{"compound": "single gas-phase pair of neutral C and Cu atoms", "system": "lowest electronic state found, relative to the separated-atom limit", "method": "scalar-relativistic MP2", "remark": "not checked against measurements", "interatomic potential energy U(r) at r = 0.4 Å [eV]": 705.5, "interatomic potential energy U(r) at r = 0.45 Å [eV]": 509.7, "interatomic potential energy U(r) at r = 0.5 Å [eV]": 364.0, "interatomic potential energy U(r) at r = 0.6 Å [eV]": 188.2, "interatomic potential energy U(r) at r = 0.7 Å [eV]": 102.3, "interatomic potential energy U(r) at r = 0.8 Å [eV]": 58.33}
{"compound": "ScAl7N8", "space_group": "Cm", "system": "interstitial Co, an ordered alloy, in the growth that favours it most, with chemical potentials relative to the elements of 0 eV for Co", "method": "r2SCAN with HSE06 band edges", "remark": "a lower state may be missing; not checked against measurements", "defect formation energy of the +2 charge state for E_F at the valence band edge [eV]": -0.64, "defect formation energy of the +1 charge state for E_F at the valence band edge [eV]": 1.51, "defect formation energy of the 0 charge state for E_F at the valence band edge [eV]": 5.18, "defect formation energy of the -1 charge state for E_F at the valence band edge [eV]": 9.49, "formation energy ΔE_f with the Fermi level at the center of the bandgap [eV]": 4.18}